Calculated properties

SiH2N(CH3)2 on Si-terminated NbSi2(10-12) was studied in r2SCAN+rVV10//rev-vdW-DF2 (remark: the same calculation in rev-vdW-DF2 missed its lab check), where its ΔE_form (ref. CH4(g), NH3(g), SiH4(g), H2(g)) equals 0.03 eV.
Within r2SCAN meta-GGA, an O atom (bonded to 1 In and 2 Ga; 2.86 Å from the defect) at interstitial H (charge -1; as a hydroxyl; nearest metals In at 2.6 Å, Ga at 2.6 Å, Ga at 3.1 Å, In at 3.3 Å and Ga at 3.4 Å) in a-InGaZnO4 at a low density of 5.53 g/cm³ (remark: such values missed their lab check; a learned potential made the glass; metals trap two of the electrons, and in HSE06 such forms are almost never as stable as charge +1) is found to have a C_Q (e²qQ/h) of ¹⁷O of 6.00 MHz and a quadrupolar asymmetry parameter ηQ of 0.18.
C2H5* → CH3CH* + H* on the Al-terminated Al3Ti(110) surface was studied in harmonic transition-state theory on optB88-vdW//rev-vdW-DF2 (remark: the same calculation in rev-vdW-DF2 missed its lab check on barriers), where its log10(k1/s⁻¹), forward step, T = 200 °C equals 1.9, its log10(k1/s⁻¹), forward step, T = 300 °C equals 3.7, its log10(k1/s⁻¹), forward step, T = 400 °C equals 5.0 and its log10 of the reverse rate constant in s⁻¹ at 300 °C, per site at unit coverages equals 5.6.
the gas-phase reaction MoO2(OMe)2 → MoO2(OMe) + OMe was studied in r2SCAN-D4//PBE0-D3(BJ) (remark: not checked against measurements), where its bond dissociation enthalpy (BDE) at 298 K equals 399.8 kJ/mol.
An O atom (bonded to 1 In, 1 Ga and 1 Zn; 2.50 Å from the defect) at an O vacancy holding one H (charge -1; as H on metal; the missing O was bonded to 2 In and 2 Ga; nearest metals In at 1.5 Å, Zn at 1.7 Å, In at 2.3 Å, Ga at 2.8 Å and Ga at 3.7 Å) in amorphous phase of In-Ga-Zn-O with 4:2:3 cation stoichiometry was studied in HSE06 on r2SCAN geometries (remark: such values missed their lab check; a learned potential made the glass; metals trap two of the electrons, and in HSE06 such forms are almost never as stable as charge +1), where its C_Q (e²qQ/h) of ¹⁷O equals 6.15 MHz.
Within optB88-vdW//rev-vdW-DF2, the reaction Co(tmeda)* → Co(CH3N(CH3)CH2CHN(CH3)CH3)* + H* on Co(0001) (tmeda: tetramethylethylenediamine) (remark: the same calculation in rev-vdW-DF2 missed its lab check; the barrier may be too low, as DFT didn't follow the whole path) is found to have an Ea from the adsorbed reactant of 1.51 eV.
the gas-phase reaction Co(EtCp)2 → Co + [CH3][CH2][C]1[CH][CH][CH]([CH]2[CH][CH][CH][C]2[CH2][CH3])[CH]1 was studied in transition-state theory on ωB97M(2)//PBE0-D3(BJ) with Lindemann falloff (remark: the same calculation in ωB97M-V missed its lab check on main-group rates; the saddle lies below the separated products; far from the other functionals; a ground state's spin is unsure; a bond opens before this saddle, over an unknown barrier; the products need a change of spin), where its decadic logarithm of the maximum rate coefficient in s⁻¹ at 300 °C in 100 Pa of N2 equals -32.3.
Within r2SCAN+rVV10, a free-standing HfO2 slab (parent phase: monoclinic P21/c, orientation: (-101), cation layers: 8) (with 1 NH3 taken up on each face per 35 Å² cell) (remark: not checked against measurements; sensitive to the arrangement of H) is found to have a layer-resolved ECoN, cation layer 7 from the higher-E_vac surface of 6.8 and a layer-resolved ECoN, cation layer 8 from the higher-E_vac surface of 5.7.
a 5-layer stack of MoS2 in AbA BcB AbA BcB CbC stacking (sites lettered from the bottom, anions in capitals) was studied in HSE06 on r2SCAN+rVV10 geometries (remark: not checked against measurements), where its computed Eg equals 1.50 eV.
Ru vacancy in RuSi (Pm-3m) was studied in PBEsol + dilute-defect thermodynamics with r2SCAN vibrations (remark: the same calculation in r2SCAN missed its lab check on diffusion in compounds), where its log10 of the equilibrium defect concentration per lattice site at 400 °C in the stoichiometric crystal equals -5.7, its log10 ceq (per lattice site) at 400 °C, Ru-rich by 0.2 at.% equals -8.9 and its log10 ceq (per lattice site) at 400 °C, Si-rich by 0.2 at.% equals -2.4.
Within HSE06 hybrid DFT, F on O's site in a stack of amorphous Al2O3 between Ru(0001) electrodes (8.2 Å from the electrode's outer plane at interface 1, in the amorphous Al2O3, at a site bonded to 3 Al, 10.5×10¹³ per cm²) (remark: one site in one model; includes another atom's leaving its site; the charge is unsure; run without spin) is found to have a charge state at the electrode Fermi level of 1 e.
Within r2SCAN+rVV10//rev-vdW-DF2, SiHCl2_ad on the CoSi(100) facet terminated by both Co and Si in the presence of 20.5 preadsorbed cobalt atoms per nm² (1.17 nm² cell) (remark: the same calculation in rev-vdW-DF2 missed its lab check on clean surfaces; the energy of spin polarization is rev-vdW-DF2's; an adsorbed state may be short-lived; the slab's lower magnetic state isn't used) is found to have a formation energy relative to HCl(g), SiH4(g) and H2(g) of -4.43 eV.
Within optB88-vdW//rev-vdW-DF2, SiI2 on Si-terminated Mo5Si3(110) (remark: the same calculation in rev-vdW-DF2 missed its lab check on binding energies) is found to have a ΔG_ads (harmonic approximation, 200 °C, 10 Pa) of -1.44 eV, a ΔG_ads (harmonic approximation, 300 °C, 10 Pa) of -1.16 eV and a ΔG_ads (harmonic approximation, 400 °C, 10 Pa) of -0.90 eV.
Within HSE06 on r2SCAN geometries, a Zn atom (bonded to 4 O at 1.97 to 2.02 Å) in amorphous phase of In-Ga-Zn-O with 1:3:6 cation stoichiometry (defect-free, quenched sample 2) (remark: such values missed their lab check; a learned potential made the glass) is found to have a ⁶⁷Zn NMR quadrupolar coupling parameter C_Q of 17.3 MHz.
The C_{Si}–V_{Si} pair in zinc-blende Si0.5Ge0.5 (an ordered alloy, charge +1, spin 1/2, about Cs symmetry, nucleus: Si with 4 Ge at 2.40 to 2.41 Å, 6.12 Å from the atom with the most spin, mean of 2 alike) was studied in DD-PBE0 on HSE06 geometries (remark: sensitive to the k-mesh; the isotropic part lacks core polarization), where its Fermi-contact hyperfine coupling a for silicon-29 equals -8.07 MHz and its anisotropic ²⁹Si hyperfine constant b (A∥ = a + 2b) equals -1.58 MHz.
Within RPBE//rev-vdW-DF2, the elementary step HCOOH* + * → COOH* + H* on W(110) is found to have an Ea from the adsorbed reactant of 0.37 eV and a transition-state energy referenced to the vapour-phase reactant of -0.41 eV.